At the HSE06 level, In on Si's site in beta-Si3N4 (space group P63/m) (remark: this charge state isn't settled) shows a distance from the In atom to its nearest neighbour, N (charge +1) of 1.98 Å and a displacement of the In atom from the lattice site (charge +1) of 0.11 Å. According to DD-RSH-CAM, indium replacing tantalum (In_{Ta}) in Ta3N5 (space group #63) (8f Wyckoff site, 6 N neighbours, mean distance 2.09 Å) (remark: this charge state isn't settled) has a distance from the In atom to its nearest neighbour, N (charge +4) of 2.04 Å, a displacement of the In atom from the lattice site (charge +4) of 0.23 Å, a distance from the In atom to its nearest neighbour, N (charge -2) of 2.07 Å and a displacement of the In atom from the lattice site (charge -2) of 0.09 Å.